First-principles data

F-terminated amorphous HfO₂ (6.7 F nm⁻²), surface Hf atom (bonded to 5 O and F, and to N of the adsorbate; 3.3 Å below the adsorbate-free surface's top heavy atom) beside intact adsorbed SiMe3(NMe2), adsorption density 0.84 nm⁻² / r²SCAN ΔSCF on r²SCAN+rVV10 geometries (remark: its lab check passed, but had no case like this; one small patch, and a learned potential made the glass; the surface is metastable, as it has a lower form; less sure for a transition metal in a compound) / ΔBE(Hf 4f7/2) vs. the substrate peak 0.65 eV / initial-state contribution to the Hf 4f7/2 core-level shift relative to the substrate peak 0.63 eV / Hf 4f7/2 core-level shift from the substrate line (final-state part only) 0.02 eV
α-cristobalite SiO₂(101) with 4.9 Q³ silanols/nm², Hf atom (in C10H18HfNO; bonded to O, N and 5 C, and to O of the surface) of the adsorbed product of the step O-Hf(C5H5)(NMe2)2* + iPrOH → O-Hf(C5H5)(NMe2)(OiPr)* + HNMe2 (earlier: HfCp(NMe2)3 binds at O-H and loses NMe2 as HNMe2), adsorption density 0.61 nm⁻² / HSE06 ΔSCF on r²SCAN+rVV10 geometries (remark: not checked against measurements; the product may have lower forms; less sure for a transition metal in a compound) / ΔBE(Hf 4f7/2) relative to Hf bonded to 3 N and 5 C in HfCp(NMe2)3(g) 1.05 eV